DFT results

According to GGA-PBEsol, Rh3Bi2S2 (I213) has a density of electronic states g(E) within roughly 0.4 eV on either side of the Fermi level of 0.501 states/eV per atom.
According to GGA-PBEsol, L10 NbIr has a density of electronic states g(E) within roughly 0.4 eV on either side of the Fermi level of 0.816 states/eV per atom.
At the vdW-DF-cx level, the point defect Mn_Ni in BaNi2Cu3 (Cmcm) (1/8 substitution) shows a density of electronic states g(E) within roughly 0.4 eV on either side of the Fermi level of 0.707 states/eV per atom, an electron spin polarization in an energy window around E_F of -9.09 %, a net spin magnetisation per cell of 4.582 Bohr magnetons and a highest spin magnetic moment among all atomic sites of 3.515 Bohr magnetons.
At the BEEF-vdW level, the point defect O_N (site 2 of 3) in Hf5TiC3N3 (P3m1) (1/9 substitution) shows a density of electronic states g(E) within roughly 0.4 eV on either side of the Fermi level of 0.259 states/eV per atom.
At the r²SCAN level, a neutral Xe interstitial in Rb2VBr6 (Fm-3m) (36-atom cell) shows a density of electronic states g(E) within roughly 0.4 eV on either side of the Fermi level of 0.260 states/eV per atom, an electron spin polarization in an energy window around E_F of 99.22 %, a net spin magnetisation per cell of 5.998 Bohr magnetons and a highest spin magnetic moment among all atomic sites of 1.743 Bohr magnetons.
At the HISS+SOC level, TaPtSi (Pnma) shows a density of electronic states g(E) within roughly 0.4 eV on either side of the Fermi level of 0.381 states/eV per atom.
According to HSE, the point defect Cu_Ni⁰ in CuCoNiS4 (Imma) (28 atoms per supercell) has a density of electronic states g(E) within roughly 0.4 eV on either side of the Fermi level of 0.241 states/eV per atom.
According to GGA-PBEsol, the point defect Va_Y⁰ (16-fold site) in Y3Cu7Zn2 (C2/m) (36 atoms per supercell) has a density of electronic states g(E) within roughly 0.4 eV on either side of the Fermi level of 0.559 states/eV per atom.
According to r2SCAN+D4, Ag9In2Bi (P4/mmm) has a density of electronic states g(E) within roughly 0.4 eV on either side of the Fermi level of 0.275 states/eV per atom.
According to HSE, YHf11In16 (Cmmm) has a density of electronic states g(E) within roughly 0.4 eV on either side of the Fermi level of 0.500 states/eV per atom.
According to vdW-DF-cx, the point defect Sr_Ba in Ba2ZnAl7 (P-4m2) (1/8 substitution) has a density of electronic states g(E) within roughly 0.4 eV on either side of the Fermi level of 0.302 states/eV per atom.
According to MS-PBEl, the point defect Cd_Ga in Li8Rh4AlGa3 (P-43m) (1/6 substitution) has a density of electronic states g(E) within roughly 0.4 eV on either side of the Fermi level of 0.320 states/eV per atom.
According to r²SCAN, the point defect Pd_Ni (site 4 of 4) in RuCo7Ni4 (P3m1) (x_Pd = 8.33%) has a density of electronic states g(E) within roughly 0.4 eV on either side of the Fermi level of 0.890 states/eV per atom, an electron spin polarization in an energy window around E_F of -54.13 %, a net spin magnetisation per cell of 45.48 Bohr magnetons and a highest spin magnetic moment among all atomic sites of 1.947 Bohr magnetons.
At the GGA-PBEsol level, Au substituting for Nb in Nb2C (P-3m1) (1 in 18) shows a density of electronic states g(E) within roughly 0.4 eV on either side of the Fermi level of 0.455 states/eV per atom.
According to r2SCAN+rVV10, the point defect Ti_Fe⁰ (site 2 of 3) in Ti4Fe3Pd (P4/mmm) (32 atoms per supercell) (remark: doubtful) has a density of electronic states g(E) within roughly 0.4 eV on either side of the Fermi level of 0.739 states/eV per atom, an electron spin polarization in an energy window around E_F of 4.31 %, a net spin magnetisation per cell of 7.106 Bohr magnetons and a highest spin magnetic moment among all atomic sites of 1.918 Bohr magnetons.
At the HSEsol level, the point defect Va_Cs⁰ in Cs2BiF6 (P-3m1) (27 atoms per supercell) (remark: doubtful: the average over energy may be far from the value at the Fermi level itself, and can even change the other way) shows a density of electronic states g(E) within roughly 0.4 eV on either side of the Fermi level of 0.308 states/eV per atom.